First-principles data

compound & symmetry & system & theory & result \\
\hline
scheelite-type calcium molybdenum oxide & No. 88 & Si_{O}, 1 in 16 & HSE03 & calculated gap between filled and empty levels 1.290 eV; net spin moment of the cell 0.000 μB; largest spin moment on one atom 0.494 μB \\
Al₂Ga₄P₃Sb₃ & No. 156 & In_{Ga} (site 4 of 4), 1 in 12 & mBEEF & calculated gap between filled and empty levels 0.026 eV \\
In3Ga4P3As4 & Cm & Se substituting for P (site 2 of 3), 1 in 9 & DFT-LDA & calculated gap between filled and empty levels 0.000 eV \\
YSc5N6 & P4/mmm & - & vdW-DF3-opt1 & calculated gap between filled and empty levels 0.000 eV \\
Al₂As₂GaSb & No. 1 & - & DFT (PBEsol) & calculated gap between filled and empty levels 0.087 eV \\
scandium orthoaluminate perovskite & No. 62 & Te_{Al}, 1 in 8 & DD-RSH-CAM & calculated gap between filled and empty levels 2.738 eV; net spin moment of the cell 1 μB; largest spin moment on one atom 0.195 μB \\
In₂NP & No. 156 & C_{N} (site 2 of 4), 1 in 12 & hybrid DFT (HSE06) & calculated gap between filled and empty levels 0.000 eV \\
InNbO4 & P2/c & Mn substituting for In, 1 in 4 & hybrid DFT (HSE06) & calculated gap between filled and empty levels 2.342 eV; net spin moment of the cell 4 μB; largest spin moment on one atom 3.544 μB \\